Calculated properties

HfInZr2 (space group P4/mmm, no. 123) was studied in r2SCAN meta-GGA, where its hafnium electric field gradient (Vzz) equals -9.89 ×10²¹ V/m², its η of the EFG at Hf equals 0.00, its Hf quadrupolar coupling magnitude equals 806 MHz, its highest pure quadrupole resonance frequency of hafnium equals 173 MHz, its zirconium electric field gradient (Vzz) equals -2.97 ×10²¹ V/m² and its η of the EFG at Zr equals 0.00. InMg2SnSr (space group I4mm, no. 107) was studied in r2SCAN meta-GGA, where its tin electric field gradient (Vzz) equals 7.25 ×10²¹ V/m² and its η of the EFG at Sn equals 0.00.